Calculations on Sc3Ir (space group Cmcm) (start: r²SCAN) with G₀W₀@r2SCAN yield a lifetime of electrons at 2 eV by G0W0 of 2.9 fs, an inelastic mean free path of electrons at 2 eV by G0W0 of 0.6 nm, a lifetime of holes at 2 eV by G0W0 of 2.8 fs, an inelastic mean free path of holes at 2 eV by G0W0 of 1.0 nm and an inelastic mean free path of electrons at 5 eV by G0W0 of 0.2 nm.